Na2SrSiO4 [I-42m, #121] by SevenNet-l3i5 (machine-learned potential) -> elastic constant C44 26.20 GPa, Poisson's ratio (Hill average) 0.339, longitudinal speed of sound in a polycrystal 5.396 km/s, transverse speed of sound in a polycrystal 2.663 km/s, elastic Debye temperature 373.5 K
Sc3FeRh2 [P4/mmm, #123] by HSE06 hybrid DFT (remark: doubtful) -> elastic constant C44 25.37 GPa, Poisson's ratio (Hill average) 0.385, longitudinal speed of sound in a polycrystal 4.808 km/s, transverse speed of sound in a polycrystal 2.081 km/s, elastic Debye temperature 272.9 K
Ca2Ni3Sn [R-3m] by SevenNet-l3i5 (machine-learned potential) -> elastic constant C44 29.69 GPa, Poisson's ratio (Hill average) 0.325, longitudinal speed of sound in a polycrystal 4.615 km/s, transverse speed of sound in a polycrystal 2.353 km/s, elastic Debye temperature 300.0 K
Sn2Ge2STe3 [R3m] by PET-OMat-S (machine-learned potential) -> elastic constant C44 20.09 GPa, Poisson's ratio (Hill average) 0.270, longitudinal speed of sound in a polycrystal 2.986 km/s, transverse speed of sound in a polycrystal 1.675 km/s, elastic Debye temperature 180.8 K
Cd2Zn4S3Te3 [P3m1, #156] by PET-OMAD-S (machine-learned potential) -> elastic constant C44 16.78 GPa, Poisson's ratio (Hill average) 0.330, longitudinal speed of sound in a polycrystal 3.940 km/s, transverse speed of sound in a polycrystal 1.985 km/s, elastic Debye temperature 225.7 K
Zr3CN [R-3, #148] by SevenNet-l3i5 (machine-learned potential) -> elastic constant C44 72.23 GPa, Poisson's ratio (Hill average) 0.336, longitudinal speed of sound in a polycrystal 6.464 km/s, transverse speed of sound in a polycrystal 3.212 km/s, elastic Debye temperature 431.7 K
ZnTl2SnAs4 [I-42m, #121] by DFT (PBEsol) -> elastic constant C44 34.28 GPa, Poisson's ratio (Hill average) 0.294, longitudinal speed of sound in a polycrystal 3.582 km/s, transverse speed of sound in a polycrystal 1.933 km/s, elastic Debye temperature 212.8 K
SrMgCu2Si2 [P-3m1] by PET-OMat-S (machine-learned potential) -> elastic constant C44 35.67 GPa, Poisson's ratio (Hill average) 0.235, longitudinal speed of sound in a polycrystal 5.377 km/s, transverse speed of sound in a polycrystal 3.165 km/s, elastic Debye temperature 394.8 K